Within PET-OMAD-S (machine-learned potential), AlTiSi in P6̄2m is found to have a formation energy of -0.50 eV/atom.